rVV10 gives ZnBe₄S₂Se₃ in Imm2 a calculated band gap of 2.39 eV.
DFT-HSE06 predicts that L12 NbRh₃ (+3% equibiaxial strain in (110)) has a calculated band gap of 0.00 eV.